Simulation summary

| Formula | Case | Method | Remark | NQCC C_Q for Ga-71 [MHz] | Quadrupolar asymmetry parameter ηQ |
|---|---|---|---|---|---|
| amorphous-phase InGaZnO4 | Ga atom (bonded to 4 O at 1.83 to 1.92 Å), pristine, quenched model 2 | DFT (r2SCAN) | such values missed their lab check; a learned potential made the glass | 28.4 | 0.15 |